First-principles data

The (110) surface of FePtNi2 (Pmmm) (6.2 Å film) was studied in LDA, where its ⟨d_NN⟩ equals 2.455 Å, its extent of the slab's atomic coordinates along the surface normal equals 4.227 Å and its smallest interatomic separation equals 2.410 Å.
Within PBEsol, the ZrWC₂(112̄0) surface (#187) (film thickness 4.6 Å) is found to have a ⟨d_NN⟩ of 2.077 Å, an extent of the slab's atomic coordinates along the surface normal of 3.179 Å and a smallest interatomic separation of 1.980 Å.
the fcc Al(111) surface (film thickness 16.3 Å) was studied in PBE, where its ⟨d_NN⟩ equals 2.858 Å, its extent of the slab's atomic coordinates along the surface normal equals 14.15 Å and its smallest interatomic separation equals 2.858 Å.
Within PBEsol, the CoNi(101̄0) surface (#166) (film thickness 5.6 Å) is found to have a ⟨d_NN⟩ of 2.383 Å, an extent of the slab's atomic coordinates along the surface normal of 4.750 Å and a smallest interatomic separation of 2.337 Å.
Within PBEsol, the ordered W₀.₅Mo₀.₅N(112̄0) surface (#156) (film thickness 7.3 Å) is found to have a ⟨d_NN⟩ of 1.977 Å, an extent of the slab's atomic coordinates along the surface normal of 6.166 Å and a smallest interatomic separation of 1.927 Å.
Within PBEsol, a (110) film of WO2 (about 10 Å thick, with Se for the outermost O) is found to have a ⟨d_NN⟩ of 2.024 Å, a separation of the outermost nuclei along the surface normal of 11.58 Å and a nearest-neighbor distance between a substituted site and the rest of the film of 2.613 Å.
Within PBE, the CuInS₂(112̄0) surface (#194) (film thickness 9.8 Å) is found to have a ⟨d_NN⟩ of 2.254 Å, an extent of the slab's atomic coordinates along the surface normal of 8.151 Å and a smallest interatomic separation of 2.109 Å.
Within PBE, a (100) film of Pt2GeSi (about 8 Å thick ({110} on the underlying tetragonal axes), with Pd for the outermost Ge) is found to have a ⟨d_NN⟩ of 2.434 Å, a separation of the outermost nuclei along the surface normal of 5.488 Å and a nearest-neighbor distance between a substituted site and the rest of the film of 2.536 Å.
Within PBEsol, the rock-salt AlAs(001) surface (film thickness 7.9 Å) is found to have a ⟨d_NN⟩ of 2.577 Å, an extent of the slab's atomic coordinates along the surface normal of 5.446 Å and a smallest interatomic separation of 2.521 Å.
the Ag₃As(0001) surface (#194) (film thickness 4.8 Å) was studied in PBE, where its ⟨d_NN⟩ equals 2.871 Å, its extent of the slab's atomic coordinates along the surface normal equals 2.392 Å and its smallest interatomic separation equals 2.871 Å.
Within PBEsol, the AgCuIn₄(100) surface (#97) (film thickness 13.5 Å) is found to have a ⟨d_NN⟩ of 2.732 Å, an extent of the slab's atomic coordinates along the surface normal of 12.15 Å and a smallest interatomic separation of 2.667 Å.
the B2 HfCo(110) surface (#221) (film thickness 6.7 Å) was studied in PBE, where its ⟨d_NN⟩ equals 2.639 Å, its extent of the slab's atomic coordinates along the surface normal equals 4.464 Å and its smallest interatomic separation equals 2.544 Å.
the Na₃Ag₂Cl₅(010) surface (#71) (film thickness 5.5 Å) was studied in PBEsol, where its ⟨d_NN⟩ equals 2.701 Å, its extent of the slab's atomic coordinates along the surface normal equals 3.477 Å and its smallest interatomic separation equals 2.658 Å.
The (0001) surface of corundum-type In2O3 (R-3c) (7.3 Å film) was studied in PBEsol, where its ⟨d_NN⟩ equals 2.060 Å, its extent of the slab's atomic coordinates along the surface normal equals 4.891 Å and its smallest interatomic separation equals 1.984 Å.
Within r2SCAN+rVV10, a 2D slab of SnPtSe₄ (#10) (2-layer slab) is found to have a ⟨d_NN⟩ of 2.552 Å, a separation of the outermost nuclei along the surface normal of 8.831 Å and a mean layer spacing of 5.825 Å.
A (010) surface slab of PtSi (around 7 angstroms thick, outermost platinum swapped out for titanium) was studied in PBE, where its ⟨d_NN⟩ equals 2.460 Å, its separation of the outermost nuclei along the surface normal equals 5.342 Å and its nearest-neighbor distance between a substituted site and the rest of the film equals 2.527 Å.